First-principles data

Calculations on Zn incorporated on the Ga sublattice in a sheet of HgGaTeI (substituted fraction x = 1/9) with r2SCAN+rVV10 (remark: doubtful) yield an electron affinity of 5.25 eV.
Calculations on a (100) film of K$_2$CaBr$_4$ (approximately 12 Å thick, indexed in the ordered unit cell, with I on the outermost Br sites) with DFT-LDA yield an electron affinity of 2.31 eV.
Calculations on a sheet of Bi$_2$Sb$_4$SeTe$_8$ (Cm) (1-layer-thick film) with rev-vdW-DF2 (remark: doubtful) yield an electron affinity of 4.51 eV.
Calculations on CsK$_2$Cl$_3$(010) (Immm) (slab thickness = 13.1 Å) with vdW-DF-C09 yield an electron affinity of 0.61 eV.